Computed values

Au$_{8}$Al in I4/mmm by SevenNet-l3i5 (machine-learned potential) => lowest q = 0 optical phonon frequency ν$_{opt}$ (minus sign if imaginary) 42.76 cm-1